DFT results

## TaRuBe [P-62m, no. 189]
r2SCAN results
absorption of a small sphere in water (400 to 700 nm): 7.4 μm²/μm³
absorption of a small sphere in water (700 to 1350 nm): 1.7 μm²/μm³

## Ca2Ni3Rh [R-3m, no. 166]
r2SCAN results
absorption of a small sphere in water (400 to 700 nm): 22 μm²/μm³
absorption of a small sphere in water (700 to 1350 nm): 4.5 μm²/μm³

## Pd3GaSn2 [Cmcm, no. 63]
r2SCAN results
absorption of a small sphere in water (400 to 700 nm): 18 μm²/μm³
absorption of a small sphere in water (700 to 1350 nm): 5.8 μm²/μm³

## Sc3Ag2Zn [P-3m1, no. 164]
r2SCAN results
absorption of a small sphere in water (400 to 700 nm): 24 μm²/μm³
absorption of a small sphere in water (700 to 1350 nm): 11 μm²/μm³

## V2IrB2 [Pnnm, no. 58]
r2SCAN results
absorption of a small sphere in water (400 to 700 nm): 12 μm²/μm³
absorption of a small sphere in water (700 to 1350 nm): 3.8 μm²/μm³

## Sc3MgZr4 [P-1, no. 2]
r2SCAN results
absorption of a small sphere in water (400 to 700 nm): 15 μm²/μm³
absorption of a small sphere in water (700 to 1350 nm): 4.8 μm²/μm³

## Pd3Ag4Bi [I4/mmm, no. 139]
r2SCAN results
absorption of a small sphere in water (400 to 700 nm): 20 μm²/μm³
absorption of a small sphere in water (700 to 1350 nm): 4.4 μm²/μm³

## Ca3Zn3Al [Cmcm, no. 63]
r2SCAN results
absorption of a small sphere in water (400 to 700 nm): 27 μm²/μm³
absorption of a small sphere in water (700 to 1350 nm): 4.2 μm²/μm³

## BaZnSb2 [Pnma, no. 62]
r2SCAN+rVV10 results
absorption of a small sphere in water (400 to 700 nm): 8.8 μm²/μm³
absorption of a small sphere in water (700 to 1350 nm): 3.2 μm²/μm³

## Ca2PdGa3 [Fmmm, no. 69]
r2SCAN results
absorption of a small sphere in water (400 to 700 nm): 27 μm²/μm³
absorption of a small sphere in water (700 to 1350 nm): 5.6 μm²/μm³

## Pd6ZnIn [P4/mmm]
r2SCAN results
absorption of a small sphere in water (400 to 700 nm): 18 μm²/μm³
absorption of a small sphere in water (700 to 1350 nm): 5.3 μm²/μm³

## Ba6Sn2Ge [P-62m]
r2SCAN results
absorption of a small sphere in water (400 to 700 nm): 17 μm²/μm³
absorption of a small sphere in water (700 to 1350 nm): 3.8 μm²/μm³

## Ni7Ge4 [P-6m2, no. 187]
r2SCAN results
absorption of a small sphere in water (400 to 700 nm): 21 μm²/μm³
absorption of a small sphere in water (700 to 1350 nm): 5.8 μm²/μm³

## Ti2Co3Ge [P63/mmc]
r2SCAN results
absorption of a small sphere in water (400 to 700 nm): 11 μm²/μm³
absorption of a small sphere in water (700 to 1350 nm): 4.0 μm²/μm³

## CaZrSb2 [R-3m, no. 166]
r2SCAN+rVV10 results
absorption of a small sphere in water (400 to 700 nm): 14 μm²/μm³
absorption of a small sphere in water (700 to 1350 nm): 6.3 μm²/μm³

## Pt2IrTe6 [C2/m, no. 12]
r2SCAN+rVV10 results
absorption of a small sphere in water (400 to 700 nm): 14 μm²/μm³
absorption of a small sphere in water (700 to 1350 nm): 5.4 μm²/μm³

## Cu2Zn7 [P-31m, no. 162]
r2SCAN results
absorption of a small sphere in water (400 to 700 nm): 8.5 μm²/μm³
absorption of a small sphere in water (700 to 1350 nm): 2.0 μm²/μm³

## LaPd7Cu5 [Imm2]
r2SCAN results
absorption of a small sphere in water (400 to 700 nm): 15 μm²/μm³
absorption of a small sphere in water (700 to 1350 nm): 5.6 μm²/μm³

## MgZn2Ga3 [Cmmm, no. 65]
r2SCAN results
absorption of a small sphere in water (400 to 700 nm): 4.0 μm²/μm³
absorption of a small sphere in water (700 to 1350 nm): 1.5 μm²/μm³

## VMoFe2 [P4/mmm, no. 123]
r2SCAN results
absorption of a small sphere in water (400 to 700 nm): 11 μm²/μm³
absorption of a small sphere in water (700 to 1350 nm): 3.8 μm²/μm³

## YbNi2H6 [P6/mmm]
r2SCAN results
absorption of a small sphere in water (400 to 700 nm): 17 μm²/μm³
absorption of a small sphere in water (700 to 1350 nm): 19 μm²/μm³

## La3Ag2Zn3 [Cmcm, no. 63]
r2SCAN results
absorption of a small sphere in water (400 to 700 nm): 27 μm²/μm³
absorption of a small sphere in water (700 to 1350 nm): 4.6 μm²/μm³

## Ca5AgZn4 [P4/mmm, no. 123]
r2SCAN results
absorption of a small sphere in water (400 to 700 nm): 36 μm²/μm³
absorption of a small sphere in water (700 to 1350 nm): 5.1 μm²/μm³

## YAgZn2 [Cmcm, no. 63]
r2SCAN results
absorption of a small sphere in water (400 to 700 nm): 22 μm²/μm³
absorption of a small sphere in water (700 to 1350 nm): 5.2 μm²/μm³